Calculated properties

Task: estimate the r2SCAN+rVV10 result for Ru(CO)6(BF4)2 [I4/m].
Answer: E(VB) − E(VB−1) 0.00 eV

Task: estimate the r2SCAN+rVV10 result for Fr3Ge2Cl7 [I4/mmm].
Answer: E(VB) − E(VB−1) 0.54 eV

Task: estimate the r2SCAN result for LiMoO2(PO4) [Pbcn].
Answer: E(VB) − E(VB−1) 0.00 eV

Q: What does r2SCAN+rVV10 give for CsCuZn2Cl6 [C2/c]?
A: The E(VB) − E(VB−1) is 0.00 eV.

Q: What does r2SCAN give for Tb3InS6 [Pnnm]?
A: The E(VB) − E(VB−1) is 0.00 eV.

Task: estimate the r2SCAN result for ErAl3C3 [P63/mmc].
Answer: E(VB) − E(VB−1) 0.20 eV

Q: What does r2SCAN give for CaHfO3 [P4/mbm]?
A: The E(VB) − E(VB−1) is 0.00 eV.

Task: estimate the r2SCAN+rVV10 result for SrAg2PbCl6 [R-3].
Answer: E(VB) − E(VB−1) 0.10 eV

Q: What does r2SCAN give for BaPdSc2Se4 [Cmcm]?
A: The E(VB) − E(VB−1) is 0.05 eV.

Q: What does r2SCAN+rVV10 give for C8H6N2O4 [C2221]?
A: The E(VB) − E(VB−1) is 0.00 eV.

Task: estimate the r2SCAN result for Ba2V4Te3O18 [C2/c].
Answer: E(VB) − E(VB−1) 0.00 eV

Task: estimate the r2SCAN result for β-NaFeO2-type CdGeN2.
Answer: E(VB) − E(VB−1) 0.00 eV

Q: What does r2SCAN+rVV10 give for C4H10N4Si [P21]?
A: The E(VB) − E(VB−1) is 0.00 eV.

Q: What does r2SCAN give for Rb2CaCd2O4 [C2/m]?
A: The E(VB) − E(VB−1) is 0.00 eV.

Q: What does r2SCAN+rVV10 give for HgZrSe2 [R-3m]?
A: The E(VB) − E(VB−1) is 0.17 eV.

Q: What does r2SCAN give for NaCd2Zn2P3 [R-3m]?
A: The E(VB) − E(VB−1) is 0.00 eV.

Task: estimate the r2SCAN+rVV10 result for C20H19N [P-1].
Answer: E(VB) − E(VB−1) 0.00 eV

Task: estimate the r2SCAN+rVV10 result for KTlAg2Br6 [R3].
Answer: E(VB) − E(VB−1) 0.00 eV

Task: estimate the r2SCAN+rVV10 result for Rb2ZnP2Se6 [P-1].
Answer: E(VB) − E(VB−1) 0.02 eV

Q: What does r2SCAN+rVV10 give for BaSrSbI [R3m]?
A: The E(VB) − E(VB−1) is 0.00 eV.

Task: estimate the r2SCAN result for ordered BaZr0.5Ti0.5O3 [Fm-3m].
Answer: E(VB) − E(VB−1) 0.00 eV

Task: estimate the r2SCAN result for Ce(AsO4)Br [C2/m].
Answer: E(VB) − E(VB−1) 0.40 eV

Task: estimate the r2SCAN+rVV10 result for CsDyS2 [R-3m].
Answer: E(VB) − E(VB−1) 0.00 eV

Q: What does r2SCAN+rVV10 give for Rb2PoSe4 [C2/m]?
A: The E(VB) − E(VB−1) is 0.61 eV.